Computed values

formula & case & functional & remark & result \\
\hline
HfO2 & recoiling O atom, monoclinic baddeleyite structure, axes a < b < c, β = 99°, bonded to 3 Hf, 192-atom cell at 0 K, kicked about 3° off [-100], 59° from pointing at a bonded neighbour, on a line that passes 1.0 Å from the Hf atom 3.4 Å ahead, one trajectory after a recoil of 42.8 eV & RPBE on r²SCAN geometries & not checked against measurements & stored defect energy after relaxation 4.78 eV \\
hydroxylated (-111) surface of monoclinic ZrO2 with 4.5 bridging OH groups per nm² & surface Zr atom (bonded to 6 O, and to Cl of the adsorbate; 1.7 Å below the adsorbate-free surface's top heavy atom) beside reacted HfCp2Cl2 (split into C10H10ClHf (on O) and Cl (on Zr)), adsorbed at a surface density of 0.75 × 10¹⁴ per cm² & HSE06 ΔSCF on r²SCAN+rVV10 geometries & its lab check passed, but had no case like this; its calibration, in a metal, may not carry over; other products may be lower; less sure for a transition metal in a compound & Zr 3d5/2 binding energy (referenced to the vacuum level of the adsorbate-free surface, calibrated to one measured line) 186.23 eV \\